First-principles data

formula & system & method & remark & energy change on dissociation at 0 K [eV] \\
\hline
gas-phase reaction MoCl(OH)⁻ → MoCl + OH⁻ & - & ωB97M-V//ωB97X-D3(BJ) & not checked against measurements & 3.76 \\
gas-phase dissociation Hf(NEtMe)2⁺ (rearranged) → Hf(NEtMe) + NEtMe⁺ (rearranged) & - & ωB97M-V//ωB97X-D3(BJ) & not checked against measurements & 3.64 \\
bond cleavage in isolated Fe(CO)$_2$⁻ giving Fe(CO)⁻ + CO & - & ωB97M-V//ωB97X-D3(BJ) & not checked against measurements; the double hybrid and the other functionals disagree; a ground state's spin is unsure; spin-contaminated & 1.35 \\
gas-phase dissociation ZnCl(OiPr)⁺ → ZnCl + OiPr⁺ (rearranged) & - & ωB97M-V//ωB97X-D3(BJ) & not checked against measurements; unsure, as CCSD(T) disagrees; the ion is at best metastable & -0.22 \\
gas-phase dissociation BMe3(OH2)⁺ → BMe2(OH2)⁺ + CH3 & - & ωB97M-V//ωB97X-D3(BJ) & not checked against measurements & 0.17 \\
the gas-phase dissociation CF3OO⁺ (in loosely held pieces) → CF3 + O2⁺ & parent molecule: trifluoromethylperoxyl radical & ωB97M-V//ωB97X-D3(BJ) & not checked against measurements & 3.55 \\
gas-phase fragmentation of the CHF$_2$O⁻ anion to CHF$_2$⁻ and atomic oxygen & parent molecule: difluoromethoxy radical & ωB97M-V//ωB97X-D3(BJ) & not checked against measurements & 7.25 \\
gas-phase dissociation In(OMe)⁺ → In + OCH3⁺ (rearranged) & - & ωB97M-V//ωB97X-D3(BJ) & not checked against measurements & 2.27 \\
reaction As(CF$_3$)$_3$⁺(g) → As(CF$_3$)$_2$(g) + CF$_3$⁺(g) & - & ωB97M-V//ωB97X-D3(BJ) & not checked against measurements & 1.10 \\
the gas-phase dissociation Ru(allyl)Cl(CO)⁺ → RuCl(CO) + allyl⁺ & - & ωB97M-V//ωB97X-D3(BJ) & not checked against measurements; a ground state's spin is unsure & 2.98 \\
gas-phase H-loss channel [BH(OH)]⁺ → [B(OH)]⁺ + H & - & ωB97M-V//ωB97X-D3(BJ) & not checked against measurements & 5.13 \\
bond cleavage in isolated RhBr(CO)$_2$⁻ giving RhBr(CO)⁻ + CO & - & ωB97M-V//ωB97X-D3(BJ) & not checked against measurements & 1.10 \\
gas-phase dissociation AlMe(nPr)⁺ → AlMe⁺ + nPr & - & ωB97M-V//ωB97X-D3(BJ) & not checked against measurements & 3.55 \\
gas-phase dissociation GeMe3Cl⁺ → GeMe3 + Cl⁺ & - & ωB97M-V//ωB97X-D3(BJ) & not checked against measurements & 7.96 \\
gas-phase dissociation ZnMe(NEt2)⁻ → ZnMe + NEt2⁻ & - & ωB97M-V//ωB97X-D3(BJ) & not checked against measurements; the ion is at best metastable & 1.94 \\
gas-phase dissociation GaCl2(NMe2)⁺ → GaCl2 + NMe2⁺ & - & ωB97M-V//ωB97X-D3(BJ) & not checked against measurements; a ground state's spin is unsure; the ion is taken intact, though it has a lower isomer & 3.59 \\